GGA-PBEsol gives Ba6Se3TeS2 in C2/m an aggregate shear-wave velocity V$_S$ of 2.137 km s⁻¹ and a Debye temperature (elastic) of 216.1 K.
GGA-PBEsol predicts that EuIrGe$_2$ in R-3m has an aggregate shear-wave velocity V$_S$ of 1.806 km s⁻¹ and a Debye temperature (elastic) of 226.0 K.
PET-OMat-S (machine-learned potential) gives Ti$_3$Mn$_3$IrRh$_2$Sn$_3$ in Imm2 an aggregate shear-wave velocity V$_S$ of 3.093 km s⁻¹ and a Debye temperature (elastic) of 415.8 K.
GGA-PBEsol gives Al$_7$P$_4$As$_3$ in R3m an aggregate shear-wave velocity V$_S$ of 3.804 km s⁻¹ and a Debye temperature (elastic) of 453.7 K.
Stillinger-Weber (force field) predicts that Cd$_2$Hg$_4$Te$_3$SSe$_2$ in P1 has an aggregate shear-wave velocity V$_S$ of 1.623 km s⁻¹ and a Debye temperature (elastic) of 174.0 K.
GGA-PBEsol gives YAgS$_2$ in P2/m an aggregate shear-wave velocity V$_S$ of 2.176 km s⁻¹ and a Debye temperature (elastic) of 258.2 K.
HSE gives LaYPt$_2$ in Amm2 an aggregate shear-wave velocity V$_S$ of 1.682 km s⁻¹ and a Debye temperature (elastic) of 196.2 K.
PET-MAD-S 1.6 (machine-learned potential) gives Sr$_2$Mg$_2$CdAgSn$_4$ in C222 an aggregate shear-wave velocity V$_S$ of 2.097 km s⁻¹ and a Debye temperature (elastic) of 230.9 K.
GGA-PBEsol predicts that MgZnGeSiP$_4$ in I-4 has an aggregate shear-wave velocity V$_S$ of 3.513 km s⁻¹ and a Debye temperature (elastic) of 427.7 K.
Stillinger-Weber (force field) gives Cd2Hg3SSeTe3 in Cm an aggregate shear-wave velocity V$_S$ of 1.656 km s⁻¹ and a Debye temperature (elastic) of 176.5 K.
Stillinger-Weber (force field) gives Cd6S4TeSe in Cm an aggregate shear-wave velocity V$_S$ of 2.581 km s⁻¹ and a Debye temperature (elastic) of 285.4 K.
r²SCAN gives LuCuSnS$_3$ in P2$_1$/m an aggregate shear-wave velocity V$_S$ of 2.040 km s⁻¹ and a Debye temperature (elastic) of 244.2 K.